DFT results

- CoPdZnO4 [Imma], Al substituting for Zn, 1 in 4: r²SCAN+rVV10 largest spin moment on one atom 2.748 μB
- LiLa<sub>2</sub>FeO<sub>6</sub> [R-3, no. 148], point defect Ti<sub>Fe</sub>, on 1 of 4 sublattice sites: EV93 (remark: not the ground state) largest spin moment on one atom 2.378 μB
- Ba<sub>3</sub>Tb<sub>2</sub>O<sub>5</sub>Cl<sub>2</sub> [I4/mmm, no. 139]: PBEsol+U largest spin moment on one atom 5.883 μB
- HfSi2C3 [P3m1], Ta substituting for Si (site 3 of 4), 1 in 16: PBEsol (remark: doubtful: the result may have an error that comes from the set-up or the analysis) largest spin moment on one atom 0.057 μB
- YFeF<sub>6</sub> (100) [C2/m, no. 12], d<sub>slab</sub> = 5.2 Å: HISS (remark: doubtful: the result may have an error that comes from the set-up or the analysis) largest spin moment on one atom 4.199 μB
- BaAu<sub>2</sub>VSe<sub>4</sub> (010) [I222, no. 23], d<sub>slab</sub> = 7.8 Å: HSE06 largest spin moment on one atom 1.242 μB
- In<sub>2</sub>CrMnO<sub>6</sub> [P1, no. 1]: optB88-vdW largest spin moment on one atom 3.666 μB
- Cu<sub>2</sub>MnSiSe<sub>4</sub> [I-42m, no. 121]: PBEsol largest spin moment on one atom 4.167 μB
- BaTeI [C2/m], Se substituting for I, 1 in 10: HSE06 largest spin moment on one atom 0.090 μB
- Sr<sub>2</sub>UCu<sub>2</sub>S<sub>5</sub> (010) [C2/m, no. 12], d<sub>slab</sub> = 7.8 Å: r²SCAN largest spin moment on one atom 2.415 μB
- Pt<sub>3</sub>Ni<sub>2</sub>Al [Cmmm, no. 65]: HSE06 (remark: doubtful: the cells may be in different spin or electronic states, so their differences needn't come from the stated change) largest spin moment on one atom 1.307 μB
- Sr2ZrMnO6 [Fm-3m]: PBEsol (remark: not the ground state) largest spin moment on one atom 2.457 μB